Within r2SCAN+U, Zn$_{2}$Mn$_{3}$O$_{8}$ in R$\bar{3}$m, rhombohedral is found to have a formation energy of -1.75 eV/atom.
The neutral nitrogen vacancy in Sr$_{2}$TaN$_{3}$ in C2/c, monoclinic (N-rich) was studied in r2SCAN+rVV10, where its formation energy equals 3.85 eV.